## Ba$_{4}$Bi$_{2}$S in I4/mmm, no. 139
DFT-HSE06 results
computed band-gap energy: 0.97 eV

## Hf$_{2}$Zr$_{2}$S$_{7}$Se in P3m1, no. 156, under uniaxial strain of +1% in the [0001] direction
HSE06+D3 results
computed band-gap energy: 1.16 eV

## FeIr$_{3}$ in I4/mmm, no. 139
DFT (LDA) results
computed band-gap energy: 0.00 eV

## Ir$_{5}$Al$_{6}$ in Immm, no. 71
DFT-r2SCAN results
computed band-gap energy: 0.00 eV

## K$_{2}$UO$_{4}$ (potassium uranate) in I4/mmm, no. 139
DFT-HSE06 results
computed band-gap energy: 3.93 eV

## TiRu$_{4}$NiAl$_{2}$ in R$\bar{3}$m, no. 166
r2SCAN+rVV10 results
computed band-gap energy: 0.00 eV

## Co$_{2}$PdPtNi$_{5}$ in P$\bar{1}$, no. 2, ordered, space group P$\bar{1}$, 0% unlike pairs
HSEsol results
computed band-gap energy: 0.00 eV

## FeCo9Pt2 in P3m1, +2% biaxial strain in the (11-20) plane
DFT-r2SCAN results
computed band-gap energy: 0.00 eV